DFT results

1. intermetallic Ca2LaNi (Amm2, No. 38): r²SCAN Ni quadrupolar coupling magnitude 31.0 MHz, maximum nickel nuclear quadrupole resonance (NQR) frequency 15.7 MHz
2. intermetallic La2Cu2Al3 (C2/m, No. 12): r²SCAN Cu quadrupolar coupling magnitude 8.22 MHz, maximum copper nuclear quadrupole resonance (NQR) frequency 4.13 MHz
3. Nb2VFe5B2 (niobium vanadium iron boride) (P4/mbm, No. 127): r²SCAN V quadrupolar coupling magnitude 1.43 MHz, maximum vanadium nuclear quadrupole resonance (NQR) frequency 0.306 MHz, main component Vzz of the EFG tensor at B -0.21 ×10²¹ V/m², asymmetry parameter η of the B EFG tensor 0.68, B quadrupolar coupling magnitude 0.211 MHz, maximum boron nuclear quadrupole resonance (NQR) frequency 0.113 MHz
4. C5H11ClN4O (P2_1, No. 4): r2SCAN+rVV10 Cl quadrupolar coupling magnitude 6.13 MHz, maximum chlorine nuclear quadrupole resonance (NQR) frequency 3.20 MHz
5. SrNiAuP (P4/nmm): r²SCAN Ni quadrupolar coupling magnitude 3.49 MHz, maximum nickel nuclear quadrupole resonance (NQR) frequency 1.74 MHz, main component Vzz of the EFG tensor at P 0.24 ×10²¹ V/m², asymmetry parameter η of the P EFG tensor 0.00
6. Ba3SbBO3 (P6_3/mmc, No. 194): r2SCAN+rVV10 B quadrupolar coupling magnitude 2.62 MHz, maximum boron nuclear quadrupole resonance (NQR) frequency 1.31 MHz, main component Vzz of the EFG tensor at O -5.21 ×10²¹ V/m², asymmetry parameter η of the O EFG tensor 0.75, O quadrupolar coupling magnitude 3.23 MHz, maximum oxygen nuclear quadrupole resonance (NQR) frequency 0.889 MHz
7. BaCu3S3 (barium copper sulfide) (R-3, No. 148): r²SCAN Cu quadrupolar coupling magnitude 7.35 MHz, maximum copper nuclear quadrupole resonance (NQR) frequency 3.70 MHz, main component Vzz of the EFG tensor at S -2.44 ×10²¹ V/m², asymmetry parameter η of the S EFG tensor 0.43, S quadrupolar coupling magnitude 4.10 MHz, maximum sulfur nuclear quadrupole resonance (NQR) frequency 2.11 MHz
8. CaMgPt2Ge2 (calcium magnesium platinum germanide) (P-3m1, No. 164): r²SCAN Mg quadrupolar coupling magnitude 4.04 MHz, maximum magnesium nuclear quadrupole resonance (NQR) frequency 1.21 MHz, main component Vzz of the EFG tensor at Ge 13.9 ×10²¹ V/m², asymmetry parameter η of the Ge EFG tensor 0.00, Ge quadrupolar coupling magnitude 66.1 MHz, maximum germanium nuclear quadrupole resonance (NQR) frequency 11.0 MHz